When the reaction cyclo[CH2CHCHCHCHCHCHCH]* → cyclo[CCHCH2CHCHCHCHCH]* + H* on Rh(100) is calculated with harmonic transition-state theory on rev-vdW-DF2 (remark: this method missed its lab check on barriers), the log10 k_fwd (s⁻¹) at 200 °C is 7.5, the log10 k_fwd (s⁻¹) at 300 °C is 8.5, the log10 k_fwd (s⁻¹) at 400 °C is 9.2 and the common logarithm of the rate constant of the back reaction in s⁻¹ per site, at 300 °C and unit coverages is 8.9. When GeH₃-SiH₃ + NH₄⁺/F⁻ (aqueous Ge–Si cleavage, SiGe cluster model) (3 extra explicit H2O, [preassociated etchant] = 1 M, direct route, no adduct) is calculated with LC-ωPBE-D3(BJ)/SMD//B3LYP-D4 (remark: this method missed its lab check; the change with temperature is unreliable; rough, as its top isn't a saddle; ωB97M-V's barriers for Ge and SiGe are far above those from measured etch rates), the log10(k_Eyring/s⁻¹) per bond at 80 °C with 1 mol/L pre-associated etchant is -15.1. When the reaction O-AlMeCl* + H2O → O-AlCl(OH)* + CH4 (co-reactant's ligand exchange; following O-H* + AlMe2Cl → O-AlMeCl* + CH4; the grafted Al is bonded to two O and one OH of the surface) on hydroxylated monoclinic ZrO₂(001) surface bearing 7.5 bridging OH per nm² (1.07 nm² surface cell) is calculated with transition-state theory on RPBE//r2SCAN+rVV10 (remark: r2SCAN+rVV10 missed its lab check on barriers; a higher saddle may lie on the way; the barrier may be largely the molecule's release from another site), the log10 k for the surface reaction of the adsorbed reactant (k in s⁻¹, 400 °C) is 7.2. We ran ωB97M-V//ωB97X-D3(BJ) on the prereaction complex for gas-phase formation of RhHBrCl(PF₃) from RhCl(PF₃) and HBr by oxidative addition (OA) (spin multiplicity 3) (remark: not checked against measurements) and found that its H_rel (298 K, separated reactants as zero) is -48.1 kJ mol⁻¹. We ran rev-vdW-DF2 on AlH(CH3)2 adsorbed on Al/Sc-terminated Al3Sc(111) precovered with 2.5 (MeCp) per nm² (2.03 nm² surface supercell) (remark: the surface itself rearranges; the layer rearranges into a higher form than its reference, and a lower one may exist; may include a further rebuilding of the surface) and found that its net atoms-in-molecules (AIM) charge of the adsorbate is -0.35 e, its ΔΦ (after minus before adsorption) is 0.10 eV and its maximum harmonic vibrational wavenumber of the adsorbate is 3041 cm-1. We ran a mean-field microkinetic model on r2SCAN+rVV10//rev-vdW-DF2 (worse than guessing on published processes) on thermal ALD of RuSi on Ru/Si-terminated CsCl-type RuSi(110) from Ru(Me-amd)2(CO)2, then SiH2I2 (doses: 10 Pa for 2 s then 100 Pa for 10 s, with 5 s purges, Me-amd: N,N'-dimethylacetamidinate) (remark: this model missed its lab check; growth from the precursor alone may be false; the model has no sink for the precursor's carbon, so any that stays limits growth; some by-products' volatility is assumed; saturation is unsure, as dense layers rebuild the surface; no growth of RuSi, with solid Si3N4 favoured; that may be false, as this functional puts deposition too far uphill) and found that its net GPC (Ru, 300 °C) is 0.00 atoms/nm² and its net GPC (Si, 300 °C) is 0.00 atoms/nm². When the reaction of SnF₃-NHSn(OH)₃ (a model cluster for the oxidized tin nitride surface) with H₂O₂ in water that breaks the Sn–N bond without O–O cleavage (pathway with the entering group first bound to the metal, at 1 M etchant with 3 more explicit waters) is calculated with ωB97M-V/SMD//B3LYP-D4 (remark: this method missed its lab check; includes the metal's uptake of water; the metal may hold too few waters; forms with a further bridge, which can be much lower, were left out), the electronic complexation energy (reactant complex minus separated reactants) is -255.8 kJ mol⁻¹, the electronic energy change from the separated reactants to the first transition state (forming the Sn-O bond) is -219.0 kJ mol⁻¹, the first-intermediate electronic energy (after the metal binds a new group other than water, before bond cleavage) referenced to the reactants at infinite separation is -244.5 kJ mol⁻¹, the ΔE(TS2, H transfer) relative to separated reactants is -229.4 kJ mol⁻¹, the electronic energy ΔE of intermediate 2 measured from the isolated reactants, with the bond retained and a new non-aqua ligand on the metal is -253.6 kJ mol⁻¹ and the electronic energy ΔE of the third TS (rupture of the Sn–N bond) measured from the isolated reactants is -167.4 kJ mol⁻¹. When gaseous SnH3Et (name: ethyltrihydridotin) is calculated with binary-encounter-Bethe (BEB) theory on Hartree-Fock orbitals with an ωB97M-V threshold (remark: this method missed its lab check), the maximum total electron-impact ionization cross section is 10.7 Å². We ran DFT-r2SCAN on La migration by the vacancy mechanism in Ta2C in P-3m1 (on Ta's site, paired with a vacancy of Ta) and found that its magnetic moment of La in the lowest-energy state is 0 μ_B, its defect relaxation volume in the ground state is 4.9 Å³, its minimum La-Ta distance in the ground state is 2.85 angstrom and its minimum La-C distance in the ground state is 2.90 angstrom. We ran LAK on r2SCAN geometries on a Zn atom (neighbours O at 1.90, 1.92 and 1.94 Å; nearest metal Zn at 2.77 Å; 2.52 Å from the defect) at an O vacancy (charge +2; the missing O was bonded to 2 In and 1 Zn; nearest metals In at 2.2 Å, In at 2.3 Å, Zn at 2.5 Å, Zn at 2.9 Å and Ga at 3.5 Å) in amorphous In-Ga-Zn-O (In:Ga:Zn = 2:1:2) (remark: such values missed their lab check; a learned potential made the glass) and found that its ⁶⁷Zn NMR quadrupolar coupling parameter C_Q is 52.6 MHz and its electric field gradient asymmetry parameter is 0.12. We ran harmonic transition-state theory on optB88-vdW//rev-vdW-DF2 on SiHOCH₃* scission to SiOCH₃* + H* on Si-terminated ZrSi₂ (021) (axis convention c < a < b) (remark: the same calculation in rev-vdW-DF2 missed its lab check on barriers; the barrier may be too low, as DFT didn't follow the whole path) and found that its log10 k_fwd (s⁻¹) at 200 °C is 11.1, its log10 k_fwd (s⁻¹) at 300 °C is 11.6, its log10 k_fwd (s⁻¹) at 400 °C is 12.0 and its common logarithm of the rate constant of the back reaction in s⁻¹ per site, at 300 °C and unit coverages is 5.6. We ran transition-state theory with Eckart tunneling on PW6B95-D3(BJ)//ωB97X-D3(BJ) on the gas-phase ligand exchange Rh(acac)(cod) + Al(CH3)2Cl → Rh(cod)Cl + Al(acac)(CH3)2 (acac: acetylacetonate, cod: 1,5-cyclooctadiene) (remark: not checked against measurements; overstated, as the saddle lies below the reactants) and found that its base-10 logarithm of the limiting high-pressure rate constant k∞ in cm³ molecule⁻¹ s⁻¹ at 100 °C is -10.9, its base-10 logarithm of the limiting high-pressure rate constant k∞ in cm³ molecule⁻¹ s⁻¹ at 200 °C is -12.0, its base-10 logarithm of the limiting high-pressure rate constant k∞ in cm³ molecule⁻¹ s⁻¹ at 300 °C is -12.8 and its base-10 logarithm of the limiting high-pressure rate constant k∞ in cm³ molecule⁻¹ s⁻¹ at 400 °C is -13.3.